Computed values

* an adlayer of atomic P on Si-terminated Mo5Si3(110), 1.01 nm² cell: optB88-vdW//rev-vdW-DF2 (remark: not checked against measurements; lies above a mixture of thinner and denser layers in rev-vdW-DF2) mean formation energy per adsorbate (9.9 per nm², against PH3(g) and H2(g)) -0.62 eV
* Si(111) with a monolayer of F (one on each outermost Si atom), etch step (*Si)SiF3 + H2O(g) → *SiH + SiF3(OH)(g) (H2O breaking the last Si-Si back bond; once the site has reacted with 2 F2), lateral cell size: 1.15 nm²: HSE06-D3(BJ)//r2SCAN+rVV10 (remark: r2SCAN+rVV10 missed its lab check on barriers; an adsorbed atom starts beneath the surface; other bonds change too) activation barrier (from the adsorbed state) 0.50 eV, transition-state energy (relative to the separated reactants) 0.19 eV, overall barrier (largest rise from any state to a later one, desorption included) 0.50 eV
* tetragonal P4mm BaTiO₃(001) ferroelectric capacitor with Au(001) electrodes under short-circuit boundary conditions, 17 cation planes thick, ending in TiO2, fcc Au strained to fit the film, abrupt single-domain model, planes counted from the interface that the polarization points away from: r2SCAN+rVV10 (remark: not checked against measurements) mean cation Bader charge in cation plane 1 2.25 e, mean cation Bader charge in cation plane 2 1.56 e, mean cation Bader charge in cation plane 3 2.30 e, mean cation Bader charge in cation plane 4 1.56 e, mean cation Bader charge in cation plane 5 2.30 e, mean cation Bader charge in cation plane 6 1.56 e
* dissociation of GaClBr₂ into GaBr₂ and Cl in the gas phase: CCSD(T)//ωB97X-D3(BJ) (remark: not checked against measurements) bond dissociation energy at 0 K 4.09 eV
* homogeneous gas-phase silylation step AlCl₃ + SiHCl₃ → Al(SiCl₃)Cl₂ + HCl: ωB97X-D3(BJ) Al-Si distance (new bond in the first product) 2.41 Å, Al-Si Mayer bond order (new bond in the first product) 0.87, Hirshfeld charge on the Al in the first product 0.46 e, H-Cl distance (new bond in the second product) 1.28 Å, H-Cl Mayer bond order (new bond in the second product) 0.99
* amorphous InGaZnO₄ quenched at 3 K/ps, Zn atom (neighbours O at 1.92, 1.94, 2.01 and 2.07 Å; H at 1.83 Å; nearest metal Zn at 2.90 Å; 1.83 Å from the defect) at interstitial H (charge 0; as H on metal; nearest metals Zn at 1.8 Å, Ga at 2.2 Å, Zn at 2.4 Å, Zn at 2.6 Å and Ga at 2.7 Å): r²SCAN (remark: a learned potential made the glass; the isotropic part lacks core polarization; this form is never the stable one in HSE06) isotropic ⁶⁷Zn hyperfine coupling -47.0 MHz, principal ⁶⁷Zn hyperfine value (smallest in size) -32.3 MHz, principal ⁶⁷Zn hyperfine value (middle in size) -48.7 MHz, principal ⁶⁷Zn hyperfine value (largest in size) -59.9 MHz
* amorphous oxide with a metal composition of In:Ga:Zn = 4:1:1, Ga atom (bonded to 4 O; 3.44 Å from the defect) at an O vacancy holding two H (charge 0; as two H on metals; the missing O was bonded to 3 In and 1 Ga; nearest metals In at 2.2 Å, In at 2.2 Å, In at 2.2 Å, Ga at 2.3 Å and In at 3.1 Å): r²SCAN (remark: such values missed their lab check; a learned potential made the glass; the sign means little, as η is near 1) quadrupole coupling C_Q of ⁷¹Ga 17.7 MHz, field-gradient asymmetry η 0.92
* the gas-phase reaction Hf(N(CH3)2)3Cp + C6H5OH → Hf(OC6H5)(N(CH3)2)3 + CpH, second reactant: a molecular model of a phenolic hydroxyl; surface modeled: an oxidised carbon mask, or a resist: ωB97X-D3(BJ) reaction entropy at 298 K and 1 bar 15.5 J/(mol K), zero-point contribution to the reaction enthalpy -6.4 kJ/mol
* the 180° domain wall on (110) in polar orthorhombic (Pca21) Hf0.5Zr0.5O2, with the tetragonal pattern reversed and the polar layers in register, cations ordered in planes that alternate along a: r2SCAN+rVV10 (remark: not checked against measurements) theoretical band gap (of a single domain, on the supercell's k-mesh) 4.62 eV, theoretical band gap (with the walls, on the supercell's k-mesh) 4.59 eV, valence band edge relative to a single domain's -0.02 eV, conduction band edge relative to a single domain's -0.05 eV
* amorphous Ga-Zn-O with Ga:Zn = 2:1, Zn atom (bonded to 4 O; 2.19 Å from the defect) at an O vacancy holding one H (charge +1; as H on metal; the missing O was bonded to 2 Ga and 1 Zn; nearest metals Ga at 1.8 Å, Zn at 2.2 Å, Ga at 2.8 Å, Ga at 3.1 Å and Ga at 3.3 Å): HSE06 on r2SCAN geometries (remark: such values missed their lab check; a learned potential made the glass) quadrupole coupling C_Q of ⁶⁷Zn -28.6 MHz
* gas-phase reaction e + IrF(CO) → Ir(CO) + F⁺ + 2e: B2GP-PLYP-D3(BJ)//ωB97X-D3(BJ) (remark: not checked against measurements) thermochemical threshold energy at 0 K 21.39 eV
* Ta-doped 2H-MoTe₂ monolayer (free-standing) with Ta replacing Mo and a neighbouring adsorbed H atom: HSE (remark: the same atoms are lower as another defect; such values missed their lab check) transition level above valence band (+1/0) -0.12 eV, transition level below conduction band (+1/0) 1.69 eV, transition level relative to the vacuum level (+1/0) -5.34 eV
* gas-phase reaction Ni(allyl)Cp + SiH₂Cl₂ → NiHCp + SiHCl₂CH₂CHCH₂: CCSD(T)//ωB97X-D3(BJ) (remark: not checked against measurements; a large T1 diagnostic) reaction enthalpy at 298 K 147.9 kJ/mol
* tetragonal P4mm BaTiO₃(001) ferroelectric capacitor with Ag(001) electrodes under short-circuit boundary conditions, 17 cation planes thick, ending in BaO, fcc Ag strained to fit the film, abrupt single-domain model: r2SCAN+rVV10 (remark: not checked against measurements) lower principal strain of the electrode to fit the film (positive if tensile) -2.9 %, higher principal strain of the electrode to fit the film (positive if tensile) -2.9 %
* parallel bilayer of boron phosphide on MoS2 in AbA Ca stacking, anion positions in capital letters, lowest plane first, strained to remove the lattice mismatch: optB86b-vdW (remark: not checked against measurements; sensitive to the choice of valence shells) energy relative to AbA Bc stacking 39.74 meV per unit cell, interlayer spacing between the facing atomic planes 3.529 Å
* polar Pca2₁ ZrO₂ containing Ni on 3.12% of cation sites together with compensating O-site vacancies on 1.56% of O sites, zero external stress, single Zr₃₁NiO₆₃ SQS cell, concerted ferroelectric switching via tetragonal geometry: r2SCAN+rVV10 (remark: not checked against measurements; probably an upper bound) switching barrier 37.8 meV per formula unit